Q: What does GFN1-xTB (tight binding) give for WMo3S8 (space group Pmm2) (+2% biaxial strain in the (010) plane) (remark: doubtful: it relaxed to a cell whose proportions differ from the given one's by over 8%)?
A: The direction-averaged hole mass m_h (harmonic mean) is 0.872 mₑ, the energy relative to the unstrained structure is 8.460 meV per atom and the average in-plane stress (tensile positive) is 3.736 GPa.

Q: What does DFT (PBE) give for Sr4ScNbO8 (space group C2/m, no. 12) ([010] axis strained uniaxially by +0.5%)?
A: The volume is 15.0 Å^3/atom.

Task: estimate the PET-OMat-S (machine-learned potential) result for MoSi2-type Hf2Cu (space group I4/mmm, no. 139).
Answer: wavenumber of the lowest-lying optical phonon at the Brillouin zone centre (negative if imaginary) 121.4 cm^-1

Task: estimate the optB86b-vdW+U result for BaSrZr2O6 (space group Fm-3m, no. 225) (remark: doubtful).
Answer: direction-averaged hole mass m_h (harmonic mean) 1.228 mₑ

Task: estimate the PBE+D3(BJ) result for Al2SeS (space group P63mc).
Answer: low-frequency dielectric constant 8.2

Q: What does r2SCAN meta-GGA give for Zr3Ti3In2C2 (space group P-4m2) (+1.5% biaxial strain in the (001) plane)?
A: The mean density of states in a window of roughly ±0.2 eV centred on E_F is 0.651 states/eV per atom.

Task: estimate the r²SCAN+D3(BJ) result for In3As2Sb (space group P3m1, no. 156).
Answer: ΔE_f -0.30 eV atom⁻¹

Q: What does DFT (PBE) give for MnCoNi6 (space group P4/mmm, no. 123) ([001] axis strained uniaxially by -0.5%)?
A: The average transverse strain is 0.180 %.